Calculated properties

Task: estimate the r²SCAN result for BaSrSmSbO6 (#216).
Answer: cell volume per atom 15.3 Å^3/atom